First-principles data

HSE06 + transition-state theory with a kT/h prefactor run on O vacancy near the amorphous HfO2/amorphous In2O3 interface, 6.5 Å into the amorphous In2O3 from interface 1, total charge +2, reaction: H in the O vacancy + H on a nearby anion → the vacancy + H2 (remark: one path at one site in one model; may include a change elsewhere in the stack; the products have a lower arrangement; not checked against measurements) finished: base-10 logarithm of the reverse rate constant (s⁻¹) including zero-point energy at 125 °C = 5.7, base-10 logarithm of the reverse rate constant (s⁻¹) including zero-point energy at 400 °C = 8.9
B2GP-PLYP-D3(BJ)//ωB97X-D3(BJ) run on the gas-phase dissociative ionization e⁻ + Ru(dmbd) → Ru + dmbd⁺ + 2 e⁻, dmbd: 2,3-dimethylbutadiene (remark: not checked against measurements; an atom's spin-orbit lowering may be too small) finished: 0 K thermochemical limit for the reaction = 11.13 eV
r2SCAN run on amorphous In-Zn-O with In:Zn = 1:2, Zn atom (bonded to 4 O; 2.29 Å from the defect) at an O vacancy holding two H (charge 0; as two H on metals; the missing O was bonded to 4 In; nearest metals In at 2.3 Å, In at 2.6 Å, In at 2.6 Å, In at 2.8 Å and Zn at 3.0 Å) (remark: not checked against measurements; a learned potential made the glass; with the core hole its sign may differ) finished: initial-state contribution to the Zn 1s binding energy shift from the average over Zn atoms in the defect-free film = 0.52 eV, Zn 1s binding energy shift in the initial-state approximation, relative to the same atom without the defect = 0.04 eV
r2SCAN+rVV10 run on w-ZnO:Cd with Cd at 41.7% of cation sites, fully relaxed Zn28Cd20O48 supercell, one special quasi-random structure finished: effective coordination number around Zn = 4.0, average bond length of Zn = 1.977 angstrom, effective coordination number around Cd = 4.0, average bond length of Cd = 2.178 angstrom, effective coordination number around O = 3.7, average bond length of O = 2.036 angstrom
ωB97X-D3(BJ) run on gaseous Ti(MeCp)F3, name: trifluoro(methylcyclopentadienyl)titanium finished: q_Hirshfeld(Ti) = 0.58 e, methylcyclopentadienyl ligand charge (Hirshfeld) = 0.15 e, Hirshfeld atomic charge of each F = -0.25 e
PBEsol run on Mg-substituted rutile TiO2 with interstitial hydrogen (16-f.u. supercell, 1 Mg_Ti, 2 H_i), lowest-energy configuration found, relaxed to zero stress, space group P1, parent rutile axes with a ≤ b (remark: not checked against measurements; the rutile cell can't hold a distortion that may lower it) finished: a = 4.551 angstrom, b lattice parameter = 4.682 angstrom, unit cell parameter c = 2.947 angstrom, formula-unit volume = 31.40 Å3, maximum lattice angle deviation from 90° = 0.5 degrees
r2SCAN ΔSCF run on InGaZnO4 (#10), Ga on the Zn site adjacent to a vacant In site, Ga and Zn ordered in rows, charge -2, on the In site with 6 O at 2.15 to 2.21 Å, atom: O with 1 Ga at 1.82 Å and 2 In at 2.11 Å, 1.8 Å from the defect (remark: such values missed their lab check) finished: O 1s BE shift referenced to the same crystallographic site in the pristine host = -0.89 eV, O 1s XPS chemical shift vs. the mean of all oxygen sites in the defect-free crystal = -1.12 eV, O 1s initial-state CLS vs. the equivalent site in defect-free bulk = -1.13 eV, ΔE_B(O 1s) due to final-state effects (vs. the same site in the pristine host) = 0.24 eV
rev-vdW-DF2//r2SCAN+rVV10 run on α-AlF3(01-12) (CN = 5 site), reaction Al* + CO(g) → Al(CO)* at a top Al atom (originally bonded to 5 F), 1.92 nm² surface cell (remark: not checked against measurements) finished: ligand uptake energy (negative = exothermic) = -0.87 eV
rev-vdW-DF2//r2SCAN+rVV10 run on clean TaC(100), etch step HBr(g) → Br (on 1 Ta) + H (on 1 C) (HBr breaking its H-Br bond), 1.29 nm² surface cell (remark: not checked against measurements) finished: reaction energy from the separated reactants to the product = -1.32 eV
r2SCAN run on V_O near the interface of Al2O3 with cation-terminated In0.5Ga0.5As(001), 0.0 Å into the amorphous Al2O3 from interface 2, the lower cation-terminated (001) face of In0.5Ga0.5As against Al2O3, at a site bonded to 1 Al + 1 Ga + 1 In (remark: one site in one model; shallow levels aren't counted; a lower structure may be missing) finished: stable charge state for E_F from E_V to E_C in In0.5Ga0.5As = 2 e
r2SCAN+rVV10 run on otherwise H-covered Si(110), reaction AsH2C(CH3)3(g) → AsHC(CH3)3* + H* (dissociative adsorption) at two top atoms that surface each other across a trough (bare Si and bare Si), 1.25 nm² cell (remark: this method missed its lab check on barriers; the saddle covers only part of the step) finished: ΔE‡ (from the start of the path) = 0.26 eV, TS energy vs. separated reactants = -0.69 eV, ΔE‡_rev = 1.95 eV
CCSD(T)//PBE0-D3(BJ) run on gas-phase reaction Ir(EtCp)(CO)2 + H2 → IrH(CO)2 + EtCpH (remark: not checked against measurements; the saddle lies below the separated products; oxidative addition wasn't searched) finished: ΔH‡ (298 K), one step, relative to separated reactants = 160.9 kJ mol⁻¹
B2GP-PLYP-D3(BJ)//ωB97X-D3(BJ) run on the gas-phase dissociative ionization e⁻ + RuF3 → RuF2⁺ + F + 2 e⁻ (remark: not checked against measurements) finished: 0 K thermochemical limit for the reaction = 13.51 eV
harmonic transition-state theory on RPBE//rev-vdW-DF2 run on bond scission in SiI3CH3* giving CH3* and SiI3* on C49-TiSi2(021) terminated by Si atoms (lattice constants a < c < b) (remark: the surface itself rearranges; an adsorbate has partly split; a lower path, on which other bonds change too, may exist; only an estimate, as no saddle converged) finished: log10 of the reverse rate constant in s⁻¹ at 300 °C, per site at unit coverages = 1.4
transition-state theory on r2SCAN+rVV10 run on a-SiO2 with a Si-CH3 coverage of 4.1 nm⁻², Mo(CO)6 adsorbed, supercell area 1.45 nm², p_gas = 10 Pa (remark: not checked against measurements; one patch of a glass that a learned potential made; the slab may have a lower form) finished: common logarithm of the fraction of sites occupied by the intact molecule at equilibrium at 250 °C, disregarding reactions = -8.3
r2SCAN run on amorphous multicomponent oxide with In, Ga and Zn cations in a mole ratio of 1:2:1, O atom (bonded to 3 In; to 4 In without the defect; 3.28 Å from the defect) at an O vacancy holding one H (charge -1; as H on metal; the missing O was bonded to 3 In and 1 Ga; nearest metals Ga at 2.3 Å, In at 2.3 Å, In at 2.4 Å, In at 2.5 Å and Zn at 3.1 Å) (remark: not checked against measurements; a learned potential made the glass; it may ionize in a larger cell; metals trap two of the electrons, and in HSE06 such forms are almost never as stable as charge +1; includes a lasting rearrangement of the glass; without the cell's charged background, about 0.2 eV higher per unit of positive charge; with the core hole its sign may differ) finished: initial-state contribution to the O 1s binding energy shift from the average over O atoms in the defect-free film = -0.25 eV, O 1s binding energy shift in the initial-state approximation, relative to the same atom without the defect = -0.15 eV
r2SCAN+rVV10 run on bare Cu(111) surface, reaction [C6H8]H* + RuO4 → [C6H8]ORuO2(OH)* at a full inhibitor layer of 1-hexyne (bound by BuCCH → C6H9* + ½ H2; 6.1 per nm²), 1.48 nm² supercell (remark: an unconfirmed saddle) finished: transition-state Bader charge of the reacting C atom = -0.08 e, transition-state Bader charge of the reacting H atom = 0.46 e
r2SCAN ΔSCF on r2SCAN+rVV10 geometries run on bare monoclinic HfO2(001), Al atom (in C2H6Al; bonded to 2 C, and to 2 O of the surface) of reacted AlMe3 (split into C2H6Al (on Hf and O) and CH3 (on Hf)), coverage 0.95 per nm² (remark: not checked against measurements; the surface is metastable, as it has a lower form; other products may be lower) finished: core-level shift (CLS) of Al 2p3/2 relative to aluminum coordinated to 3 C in the free AlMe3 molecule = -0.51 eV, initial-state part of the Al 2p3/2 shift (relative to Al bonded to 3 C in gaseous AlMe3) = 0.85 eV, final-state (screening) part of the Al 2p3/2 shift (relative to Al bonded to 3 C in gaseous AlMe3) = -1.36 eV
B2GP-PLYP-D3(BJ)//ωB97X-D3(BJ) run on gas-phase dissociation GaMeEt → GaEt + CH3 (remark: not checked against measurements) finished: dissociation energy at 0 K = 1.43 eV
r2SCAN run on RhSi (#62), O at a vacancy trap on the Rh sublattice, Rh vacancy creation plus O insertion beside 3 Si, chemical potentials set by O2 gas and pure rhodium (remark: not checked against measurements) finished: E_sol (no ZPE) = 0.27 eV, zero-point-corrected energy of solution ΔE_sol = 0.31 eV
PBE0-D3(BJ)//ωB97X-D3(BJ) run on dissociative (e,2e) reaction of gas-phase CF3CH2CF3 leading to neutral CF3CHCF3 and the H⁺ ion, parent molecule: 1,1,1,3,3,3-hexafluoropropane finished: 0 K thermochemical limit for the reaction = 17.95 eV
HSE06 on r2SCAN geometries run on amorphous In-Ga-Zn oxide (In:Ga:Zn = 1:4:1), H atom (of a hydroxyl; nearest O at 0.963 and 2.15 Å; its O has Ga at 1.90 Å (which has 5 O), Ga at 2.00 Å (6 O)) at interstitial H (charge -1; as a hydroxyl; nearest metals Ga at 2.4 Å, Ga at 2.4 Å, Ga at 2.5 Å, In at 2.7 Å and In at 2.9 Å) (remark: such values missed their lab check, which had only other elements; a learned potential made the glass; metals trap two of the electrons, and in HSE06 such forms are almost never as stable as charge +1; includes a lasting rearrangement of the glass) finished: C_Q(²H) = 0.298 MHz, electric field gradient asymmetry parameter = 0.06
r2SCAN ΔSCF on HSE06 geometries run on amorphous HfO2 on amorphous Al2O3, Hf atom (bonded to 4 O at 1.94 to 2.11 Å; 2.0 Å from the defect's centre; 0.7 Å into the amorphous HfO2 from the interface) at an O vacancy (charge 0; 1.0 Å into the amorphous Al2O3 from the interface) in a stack (remark: atoms' shifts narrowly missed their lab check; one small model of the interface; the frozen core made Hf's shifts 21% too large in test molecules) finished: Hf 4f binding energy shift with respect to the same atom without the defect = -0.57 eV
DLPNO-CCSD(T)/CBS//B3LYP-D4 plus ωB97M-V/SMD solvation run on the aqueous cleavage of the Si-Si bond of SiH2(OH)-SiH(SiH3)2 (a cluster model of silicon) by HF, 3 further explicit waters, etchant at 1 mol/L, associative path (remark: this method missed its lab check) finished: Gibbs free energy of the product complex relative to the separated reactants at 25 °C = -85.3 kJ mol⁻¹